Q: What does r2SCAN give for Mg6Au5In [Immm, No. 71]?
A: The mean Bader charge (Mg) is 1.61 e, the mean Bader charge (Au) is -1.80 e and the mean Bader charge (In) is -0.65 e.

Task: estimate the r2SCAN result for CoAl2Si2 [C2/m].
Answer: plasma frequency 4.16 eV, rms Fermi velocity 5.88 ×10⁵ m/s, resistivity times mean free path 19.0 ×10⁻¹⁶ Ω m², lowest plasma frequency 3.23 eV, highest plasma frequency 4.64 eV and resistivity times mean free path along best axis 15.0 ×10⁻¹⁶ Ω m²

Q: What does r2SCAN give for Rb2Li2CeO4 [C2/m]?
A: The calculated least direct gap is 2.63 eV.

Task: estimate the r2SCAN+rVV10 shifted to the HSE06 gap result for C12H9AgN4O3 [P-1].
Answer: refractive index at 589 nm (at 39° from a) 1.66, refractive index at 589 nm (at 23° from b) 1.95 and refractive index at 589 nm (at 48° from c) 2.17

Q: What does r2SCAN give for La8CuGa2 [C2/m, No. 12]?
A: The interband ε2 (0.5 eV) is 99, the interband ε2 (0.75 eV) is 65, the interband ε2 (1 eV) is 47, the interband ε2 (1.25 eV) is 41, the interband ε2 (1.5 eV) is 35 and the interband ε2 (2 eV) is 25.

Task: estimate the r2SCAN result for Hf2NiCu3In2 [P3m1, No. 156].
Answer: volume 16.2 Å³ per atom

Task: estimate the r2SCAN result for K8Au2OSe [Cmmm, No. 65].
Answer: plasma frequency 1.33 eV, rms Fermi velocity 3.07 ×10⁵ m/s, resistivity times mean free path 95.5 ×10⁻¹⁶ Ω m², lowest plasma frequency 0.99 eV, highest plasma frequency 1.66 eV and resistivity times mean free path along best axis 55.9 ×10⁻¹⁶ Ω m²

Task: estimate the r2SCAN+rVV10 result for Ca2HfSe4 [Pbam, No. 55].
Answer: mean electron effective mass 0.56 electron masses

Task: estimate the r2SCAN+rVV10 result for Ba2AgAs [Fm-3m, No. 225].
Answer: formation energy -0.87 eV per atom

Task: estimate the r2SCAN+rVV10 result for Zn2AlTe4 [P-42m, No. 111].
Answer: width of hyperbolic range 0.00 eV and mean interband ε2 from 800 to 2500 nm 4.7

Q: What does r2SCAN+U give for GaCrRuO6 [P42nm]?
A: The distance to the next valence band of its spin is 0.05 eV.

Task: estimate the r2SCAN result for Sr2PdAu3As4 [P-4m2, No. 115].
Answer: plasma frequency 3.85 eV, rms Fermi velocity 5.74 ×10⁵ m/s, resistivity times mean free path 20.7 ×10⁻¹⁶ Ω m², lowest plasma frequency 2.58 eV, highest plasma frequency 4.35 eV and resistivity times mean free path along best axis 16.9 ×10⁻¹⁶ Ω m²